Measurements on TiO2 (tetragonal) at ambient pressure find a density of 4.24 g/cm³ (X-ray). r²SCAN gives fluorite titanium(IV) oxide in Fm-3m (under an applied pressure of 6 GPa) a unit cell dimension a of 4.761 angstrom, a density of 4.917 g cm⁻³, an average distance from each atom to its closest neighbor of 2.061 angstrom and a closest interatomic contact involving titanium of 2.061 angstrom.

PBEsol gives Ba2TiPbO6 in P4/mmm a mh* (harmonic average over directions) of 1.181 m_e.

PET-OMat-S (machine-learned potential) predicts that Mo3W5N8 in P-3m1 (remark: doubtful: the cells may differ in a second way, such as a distortion that only some of them made, so their differences needn't come from the stated change) has a Voigt–Reuss–Hill shear modulus of 224.9 GPa, an E_VRH of 557.0 GPa, an energy relative to the Cm ordering of 9.209 meV/atom, a VRH Poisson's ratio of 0.238, a polycrystalline longitudinal sound velocity of 6.963 km s⁻¹ and an isotropic aggregate VS of 4.082 km s⁻¹.

r²SCAN gives ErNi4Au in F-43m (remark: doubtful: it includes the strain energy of another functional's geometry) an enthalpy of formation of -0.25 eV atom⁻¹.

PBE predicts that SnReSe4 in P-3m1 (remark: doubtful: it includes the strain energy of another functional's geometry) has an enthalpy of formation of -0.10 eV atom⁻¹.

PBE gives CaFeIn3Ge in Cmcm a total magnetic moment per atom of 0.00 μB per atom.

LDA gives gray tin (elemental tin) a mean density of states in a window of roughly ±0.2 eV centred on EF of 0.059 states/eV per atom.

HSE06 predicts that PbHfO2S in P4/mmm (under an applied pressure of 3 GPa) has a calculated Eg of 1.90 eV.

WC gives SnZn3Hf4O12 in Im-3 a calculated Eg of 3.53 eV.

PBE gives TaNb2P3 in I4/mmm (under an applied pressure of 12 GPa) a mean density of states in a window of roughly ±0.2 eV centred on EF of 0.682 states/eV per atom.

Experimentally, CoFe (Pm-3m) has an ordered moment of 2.9 μB (for Fe). r²SCAN predicts that B2 CoFe in Pm-3m has a mean density of states in a window of roughly ±0.2 eV centred on EF of 0.333 states/eV per atom, a spin polarization ratio near the Fermi energy of -15.35 % and a highest spin moment of any atom of 3.091 μ_B.

LDA gives RuCuAl2 in P4/mmm (remark: without LO-TO splitting) a highest Γ-point phonon frequency of 418 1/cm.